DFT results

manganese(III) sulfide (space group R-3c, No. 167), at 1.5 GPa
functional: mBEEF
net magnetization: 0.00 Bohr magnetons per atom

beta-O (space group R-3m)
functional: DFT (LDA)
V/N: 14.0 Å3/atom

Cs4BeAsP (space group R3m)
functional: WC
hole effective mass (harmonic mean over directions): 1.074 m₀

SrAgTeBr (space group P4/nmm, No. 129), lattice parameters set to SrAgTeCl values
functional: DFT-PBEsol
compression modulus: 50 GPa

Nb6C3N (space group R3, No. 146)
functional: DFT-r2SCAN
DOS near E_F (about ±0.2 eV): 0.508 states/eV per atom

SrPd2Si2 (space group P4/nmm, No. 129), strained +2.25% in shear between [001] and [110]
functional: r²SCAN+D3(BJ)-ATM
DOS near E_F (about ±0.2 eV): 0.425 states/eV per atom
strain-induced change in total energy: 1.711 meV per atom
shear stress component: 1.341 GPa

FeTa2TeS5 (space group Cm, No. 8)
functional: optB88-vdW
net magnetization: 0.23 Bohr magnetons per atom

PtIn4 (space group Im-3m, No. 229)
functional: DFT-PBEsol
V/N: 24.7 Å3/atom

Ti5Ru3 (space group P4/mmm, No. 123), (100) biaxial strain, ε = +2.4%
functional: PET-OMat-S (machine-learned potential)
strain-induced change in total energy: 17.92 meV per atom
average in-plane stress (tensile positive): 7.643 GPa

TaWCu2Rh2 (space group Imm2, No. 44)
functional: DFT-HSE06
remark: doubtful: it includes the strain energy of another functional's geometry
enthalpy of formation: 0.07 eV/atom

TeAsI (space group P3m1, No. 156)
functional: r²SCAN+D3(BJ)
V/N: 31.9 Å3/atom

Mn3FePd4 (space group P2/m, No. 10)
functional: PET-OMat-S (machine-learned potential)
V/N: 14.8 Å3/atom